Calculated properties

Task: estimate the GGA-PBE result for Hf$_{4}$Sn$_{2}$SiGeO$_{16}$ (Pmmm) (+1% [010] uniaxial strain).
Answer: distance from silicon to the furthest atom in its first coordination sphere 1.965 Å and average lateral strain -0.168 %

Task: estimate the r2SCAN meta-GGA result for an atomically thin sheet of ZrSeTe.
Answer: ionization potential (IP) 5.1 eV

Task: estimate the GGA-PBEsol result for MnFe3Pt2Pd2 (Pmmm).
Answer: net magnetic moment μ 1.7 μB/atom

Task: estimate the PBE+D3(BJ) result for NbWS$_{4}$ (Cm) ((100)-plane biaxial strain: -2.4%).
Answer: V/N 17 Å^3/atom